We ran r²SCAN+rVV10 on 4H-SiC(000-1), with one H on each top C atom (0.98 nm² cell) (remark: on the hexagonally stacked one of this polytype's two terraces) and found that its highest occupied state of the slab's upper half relative to the vacuum level is -4.09 eV and its LUMO level of the upper half of the slab relative to vacuum is -1.16 eV.
When P hopping along the Rh/TiN coincidence interface (Rh(111) ∥ TiN(111), N-terminated) (matched at 16:13 surface cells, rotated by 13.9°, TiN strained by -0.4% and -0.4%) is calculated with DFT (PBEsol) (remark: the same calculation in r2SCAN missed its lab check; an idealized interface), the energy of substitutional P above the most favourable P configuration there is 0.00 eV and the substitutional phosphorus–rhodium vacancy pair energy relative to the most stable phosphorus state there is 0.46 eV.